Calculated properties

Task: estimate the DFT (r2SCAN) result for the antimony-phosphorus pair (Sb(Si)–P(Ge)) in zincblende SiGe (an ordered alloy, charge 0, C3v symmetry).
Answer: mean distance from P to 3 Si neighbours (for the defect's P, 64-site cell, one k-point) 2.253 Å and net spin moment 0 μB